Computed values

* Ti3ZrTa4Si4 [C2/m]: r²SCAN mean bond length at the Ti site for 8-fold coordination 2.624 Å, mean bond length at the Zr site for 8-fold coordination 2.655 Å
* Mo9V2Ti [Immm]: r²SCAN mean bond length at the Ti site for 8-fold coordination 2.720 Å
* TiTe3 [P21/m]: r²SCAN+D3(BJ) mean bond length at the Ti site for 8-fold coordination 2.911 Å
* Re2TiV9 [Cmmm]: PBEsol mean bond length at the Ti site for 8-fold coordination 2.618 Å